First-principles data

La2LuO6Y (#156)
functional: SevenNet-l3i5 (machine-learned potential)
polycrystalline shear modulus in the Voigt-Reuss-Hill approximation: 23.99 GPa
isotropic Young's modulus in the Voigt–Reuss–Hill (VRH) scheme: 67.67 GPa
second-order elastic constant C11: 198.3 GPa
second-order elastic constant C12: 136.8 GPa
second-order elastic constant C13: 89.41 GPa
second-order elastic constant C33: 145.3 GPa

Mn2NiAuBi2 (R3m)
functional: PET-OMat-S (machine-learned potential)
polycrystalline shear modulus in the Voigt-Reuss-Hill approximation: 23.20 GPa
isotropic Young's modulus in the Voigt–Reuss–Hill (VRH) scheme: 63.10 GPa
second-order elastic constant C11: 104.4 GPa
second-order elastic constant C12: 60.75 GPa
second-order elastic constant C13: 58.52 GPa
second-order elastic constant C33: 112.1 GPa

Al4As2NP (#160)
functional: GGA-PBEsol
polycrystalline shear modulus in the Voigt-Reuss-Hill approximation: 30.92 GPa
isotropic Young's modulus in the Voigt–Reuss–Hill (VRH) scheme: 82.99 GPa
second-order elastic constant C11: 120.0 GPa
second-order elastic constant C12: 78.69 GPa
second-order elastic constant C13: 51.58 GPa
second-order elastic constant C33: 188.0 GPa

MoN2Ti (#164)
functional: MACE-MPA-0 (machine-learned potential)
polycrystalline shear modulus in the Voigt-Reuss-Hill approximation: 164.7 GPa
isotropic Young's modulus in the Voigt–Reuss–Hill (VRH) scheme: 428.8 GPa
second-order elastic constant C11: 578.6 GPa
second-order elastic constant C12: 233.1 GPa
second-order elastic constant C13: 230.6 GPa
second-order elastic constant C33: 709.5 GPa

NiO2 (Fd-3m)
functional: PET-OMat-S+D3(BJ) (machine-learned potential)
polycrystalline shear modulus in the Voigt-Reuss-Hill approximation: 58.08 GPa
isotropic Young's modulus in the Voigt–Reuss–Hill (VRH) scheme: 144.6 GPa
energy difference ΔE with respect to the R-3m phase: -3.77 meV atom⁻¹

fluorite-type PtAl2 (Fm-3m)
functional: PET-MAD-S 1.6 (machine-learned potential)
polycrystalline shear modulus in the Voigt-Reuss-Hill approximation: 33.26 GPa
isotropic Young's modulus in the Voigt–Reuss–Hill (VRH) scheme: 91.74 GPa
second-order elastic constant C11: 170.0 GPa
second-order elastic constant C12: 104.6 GPa
second-order elastic constant C44: 33.64 GPa
Poisson's ratio (Hill): 0.379

calcite-type GaBO3 (R-3c)
functional: MACE-MPA-0 (machine-learned potential)
polycrystalline shear modulus in the Voigt-Reuss-Hill approximation: 98.67 GPa
isotropic Young's modulus in the Voigt–Reuss–Hill (VRH) scheme: 251.2 GPa
second-order elastic constant C11: 392.4 GPa
second-order elastic constant C12: 145.1 GPa
second-order elastic constant C13: 88.92 GPa
second-order elastic constant C33: 273.0 GPa

MnCu3N (P4/mmm)
functional: SevenNet-l3i5 (machine-learned potential)
remark: not the ground state
polycrystalline shear modulus in the Voigt-Reuss-Hill approximation: 44.00 GPa
isotropic Young's modulus in the Voigt–Reuss–Hill (VRH) scheme: 122.3 GPa
second-order elastic constant C11: 281.5 GPa
second-order elastic constant C12: 100.5 GPa
second-order elastic constant C13: 128.7 GPa
second-order elastic constant C33: 422.7 GPa

O4SiSn (#216)
functional: r²SCAN
polycrystalline shear modulus in the Voigt-Reuss-Hill approximation: 23.61 GPa
isotropic Young's modulus in the Voigt–Reuss–Hill (VRH) scheme: 66.37 GPa
second-order elastic constant C11: 132.9 GPa
second-order elastic constant C12: 108.7 GPa
second-order elastic constant C44: 36.87 GPa

zinc-blende CSn
functional: PET-OMAD-S (machine-learned potential)
polycrystalline shear modulus in the Voigt-Reuss-Hill approximation: 80.37 GPa
isotropic Young's modulus in the Voigt–Reuss–Hill (VRH) scheme: 199.4 GPa
second-order elastic constant C11: 198.8 GPa
second-order elastic constant C12: 92.60 GPa
second-order elastic constant C44: 106.1 GPa

CdHgS2 (#115)
functional: PBE+D3(BJ)
polycrystalline shear modulus in the Voigt-Reuss-Hill approximation: 14.61 GPa
isotropic Young's modulus in the Voigt–Reuss–Hill (VRH) scheme: 40.42 GPa
second-order elastic constant C11: 83.54 GPa
second-order elastic constant C12: 37.59 GPa
second-order elastic constant C13: 52.50 GPa

KLaO6Sn2 (#123)
functional: PBEsol+U
polycrystalline shear modulus in the Voigt-Reuss-Hill approximation: 87.92 GPa
isotropic Young's modulus in the Voigt–Reuss–Hill (VRH) scheme: 222.3 GPa
second-order elastic constant C11: 294.4 GPa
second-order elastic constant C12: 77.54 GPa
second-order elastic constant C13: 92.95 GPa